CoTi2O2(PO4)2 (#14); r²SCAN+U; mean phonon frequency ⟨ω⟩ for Co atoms: 206 cm⁻¹; mean phonon frequency ⟨ω⟩ for Ti atoms: 337 cm⁻¹; mean phonon frequency ⟨ω⟩ for P atoms: 648 cm⁻¹; mean phonon frequency ⟨ω⟩ for O atoms: 501 cm⁻¹
CsErCdTe3 (#63); r²SCAN+rVV10; mean phonon frequency ⟨ω⟩ for Cs atoms: 53 cm⁻¹; mean phonon frequency ⟨ω⟩ for Er atoms: 86 cm⁻¹; mean phonon frequency ⟨ω⟩ for Cd atoms: 101 cm⁻¹; mean phonon frequency ⟨ω⟩ for Te atoms: 98 cm⁻¹
HoPdZn (#189); r2SCAN; mean phonon frequency ⟨ω⟩ for Ho atoms: 91 cm⁻¹; mean phonon frequency ⟨ω⟩ for Pd atoms: 109 cm⁻¹; mean phonon frequency ⟨ω⟩ for Zn atoms: 128 cm⁻¹
Ba3Sc2O5Te (#123); r2SCAN; mean phonon frequency ⟨ω⟩ for Ba atoms: 100 cm⁻¹; mean phonon frequency ⟨ω⟩ for Sc atoms: 289 cm⁻¹; mean phonon frequency ⟨ω⟩ for O atoms: 345 cm⁻¹; mean phonon frequency ⟨ω⟩ for Te atoms: 90 cm⁻¹
BiI3 (P-31m); r²SCAN+rVV10; mean phonon frequency ⟨ω⟩ for Bi atoms: 74 cm⁻¹; mean phonon frequency ⟨ω⟩ for I atoms: 72 cm⁻¹
Ba2SrAl2As4 (#12); r²SCAN+rVV10; mean phonon frequency ⟨ω⟩ for Ba atoms: 78 cm⁻¹; mean phonon frequency ⟨ω⟩ for Sr atoms: 125 cm⁻¹; mean phonon frequency ⟨ω⟩ for Al atoms: 266 cm⁻¹; mean phonon frequency ⟨ω⟩ for As atoms: 143 cm⁻¹
BiInS2 (#160); r²SCAN+rVV10; mean phonon frequency ⟨ω⟩ for Bi atoms: 73 cm⁻¹; mean phonon frequency ⟨ω⟩ for In atoms: 59 cm⁻¹; mean phonon frequency ⟨ω⟩ for S atoms: 179 cm⁻¹
Sc5Pd4Si6 (Immm); r2SCAN; mean phonon frequency ⟨ω⟩ for Sc atoms: 206 cm⁻¹; mean phonon frequency ⟨ω⟩ for Pd atoms: 139 cm⁻¹; mean phonon frequency ⟨ω⟩ for Si atoms: 309 cm⁻¹